First-principles data

A neutral v_{Al} center (site 3 of 3) in Al2O3 (R-3) (supercell size: 40 atoms) was studied in r²SCAN, where its total magnetic moment per cell equals 3 Bohr magnetons and its largest atomic spin magnetic moment equals 0.576 Bohr magnetons. Within GGA-PBEsol, a neutral v_{C} center in ScInCS (P3m1) (supercell size: 36 atoms) (remark: doubtful) is found to have a total magnetic moment per cell of 0.242 Bohr magnetons and a largest atomic spin magnetic moment of 0.041 Bohr magnetons. A Ge_{Ga} center (site 1 of 2) in InGa2Al3N6 (P3m1) (1 out of 6) was studied in GGA-PBEsol (remark: doubtful), where its total magnetic moment per cell equals 0.117 Bohr magnetons and its largest atomic spin magnetic moment equals 0.007 Bohr magnetons. Within LDA+U, titanium-site vanadium in cubic perovskite SrTiO3 (1 out of 8) is found to have a total magnetic moment per cell of 1 Bohr magnetons and a largest atomic spin magnetic moment of 0.888 Bohr magnetons.